Simulation summary

hydroxylated monoclinic ZrO2 (-111) facet with 4.5 μ-OH groups per nm², surface Zr atom (bonded to 6 O, and to Cl of the adsorbate; 1.6 Å below the adsorbate-free surface's top heavy atom) beside the adsorbed product of the step O-H* + O-HfCl3* → (O)2HfCl2* + HCl (earlier: HfCl4 binds at O-H and loses Cl as HCl), coverage 0.75 per nm² / HSE06 ΔSCF on r2SCAN+rVV10 geometries (remark: its lab check passed, but had no case like this; the product may have lower forms; less sure for a transition metal in a compound) / Zr 3d5/2 binding energy shift relative to the substrate peak -0.29 eV